Calculated properties

r2SCAN shifted to the HSE06 gap gives tetragonal AlSr2O3Cl in P4/nmm a photon energy hν at the 1 per micron onset of direct absorption of 6.39 eV, a computed absorption edge offset above E_g of 0.99 eV, a photon energy hν at the 10 per micron onset of direct absorption of 6.94 eV, an optical absorption coefficient for vertical transitions at a wavelength of 589 nm of 0.00 per μm and a theoretical maximum power conversion efficiency of a 0.5 μm thick solar cell from direct absorption of 0.0 %.
r2SCAN shifted to the HSE06 gap predicts that trigonal SnZnTeO6 in P-31c has a photon energy hν at the 1 per micron onset of direct absorption of 3.60 eV, a computed absorption edge offset above E_g of 0.27 eV, a photon energy hν at the 10 per micron onset of direct absorption of 5.23 eV, an optical absorption coefficient for vertical transitions at a wavelength of 589 nm of 0.00 per μm and a theoretical maximum power conversion efficiency of a 0.5 μm thick solar cell from direct absorption of 0.8 %.
r2SCAN+rVV10 shifted to the HSE06 gap gives triclinic C12H8F2OS in P-1 a photon energy hν at the 1 per micron onset of direct absorption of 3.86 eV, a computed absorption edge offset above E_g of 0.09 eV, a photon energy hν at the 10 per micron onset of direct absorption of 3.89 eV, an optical absorption coefficient for vertical transitions at a wavelength of 589 nm of 0.00 per μm and a theoretical maximum power conversion efficiency of a 0.5 μm thick solar cell from direct absorption of 0.2 %.
r2SCAN shifted to the HSE06 gap predicts that Ba2Sc2(B2O5)(BO3)2 in C2/c has a photon energy hν at the 1 per micron onset of direct absorption of 6.36 eV, a computed absorption edge offset above E_g of 1.04 eV, a photon energy hν at the 10 per micron onset of direct absorption of 6.75 eV, an optical absorption coefficient for vertical transitions at a wavelength of 589 nm of 0.00 per μm and a theoretical maximum power conversion efficiency of a 0.5 μm thick solar cell from direct absorption of 0.0 %.
r2SCAN+rVV10 shifted to the HSE06 gap predicts that Fr3Cd2Cl7 in I4/mmm has a photon energy hν at the 1 per micron onset of direct absorption of 4.29 eV, a computed absorption edge offset above E_g of 0.47 eV, a photon energy hν at the 10 per micron onset of direct absorption of 5.86 eV, an optical absorption coefficient for vertical transitions at a wavelength of 589 nm of 0.00 per μm and a theoretical maximum power conversion efficiency of a 0.5 μm thick solar cell from direct absorption of 0.0 %.
r2SCAN+U shifted to the HSE06 gap predicts that orthorhombic NiSrF4 in Cmcm has a photon energy hν at the 1 per micron onset of direct absorption of 6.48 eV, a computed absorption edge offset above E_g of 0.12 eV, a photon energy hν at the 10 per micron onset of direct absorption of 6.97 eV, an optical absorption coefficient for vertical transitions at a wavelength of 589 nm of 0.00 per μm and a theoretical maximum power conversion efficiency of a 0.5 μm thick solar cell from direct absorption of 0.0 %.
r2SCAN shifted to the HSE06 gap predicts that tetragonal LiSiBO4 in I-4 has a photon energy hν at the 1 per micron onset of direct absorption of 9.12 eV, a computed absorption edge offset above E_g of 0.53 eV, a photon energy hν at the 10 per micron onset of direct absorption of 9.78 eV, an optical absorption coefficient for vertical transitions at a wavelength of 589 nm of 0.00 per μm and a theoretical maximum power conversion efficiency of a 0.5 μm thick solar cell from direct absorption of 0.0 %.
r2SCAN shifted to the HSE06 gap gives hexagonal InBa3Cl3F6 in P6_3/m a photon energy hν at the 1 per micron onset of direct absorption of 5.94 eV, a computed absorption edge offset above E_g of 0.20 eV, a photon energy hν at the 10 per micron onset of direct absorption of 6.41 eV, an optical absorption coefficient for vertical transitions at a wavelength of 589 nm of 0.00 per μm and a theoretical maximum power conversion efficiency of a 0.5 μm thick solar cell from direct absorption of 0.0 %.
r2SCAN shifted to the HSE06 gap gives triclinic SnPO5H in P-1 a photon energy hν at the 1 per micron onset of direct absorption of 6.21 eV, a computed absorption edge offset above E_g of 0.94 eV, a photon energy hν at the 10 per micron onset of direct absorption of 6.84 eV, an optical absorption coefficient for vertical transitions at a wavelength of 589 nm of 0.00 per μm and a theoretical maximum power conversion efficiency of a 0.5 μm thick solar cell from direct absorption of 0.0 %.
r2SCAN+rVV10 shifted to the HSE06 gap gives C6H10CuLi2O11 in P-1 a photon energy hν at the 1 per micron onset of direct absorption of 5.45 eV, a computed absorption edge offset above E_g of 0.97 eV, a photon energy hν at the 10 per micron onset of direct absorption of 6.15 eV, an optical absorption coefficient for vertical transitions at a wavelength of 589 nm of 0.00 per μm and a theoretical maximum power conversion efficiency of a 0.5 μm thick solar cell from direct absorption of 0.0 %.
r2SCAN shifted to the HSE06 gap gives Na6ZnO4 in P63mc a photon energy hν at the 1 per micron onset of direct absorption of 3.22 eV, a computed absorption edge offset above E_g of 0.05 eV, a photon energy hν at the 10 per micron onset of direct absorption of 3.72 eV, an optical absorption coefficient for vertical transitions at a wavelength of 589 nm of 0.00 per μm and a theoretical maximum power conversion efficiency of a 0.5 μm thick solar cell from direct absorption of 2.7 %.
r2SCAN shifted to the HSE06 gap predicts that starovaite (V3Cu5KO13) has a photon energy hν at the 1 per micron onset of direct absorption of 3.35 eV, a computed absorption edge offset above E_g of 0.08 eV, a photon energy hν at the 10 per micron onset of direct absorption of 3.58 eV, an optical absorption coefficient for vertical transitions at a wavelength of 589 nm of 0.00 per μm and a theoretical maximum power conversion efficiency of a 0.5 μm thick solar cell from direct absorption of 2.1 %.